DFT results

- Fm-3m TiN(100) on a R-3m SrNiF6(11-20) substrate: r²SCAN+rVV10 shortest distance across 1.78 Å, interface dipole -4.61 eV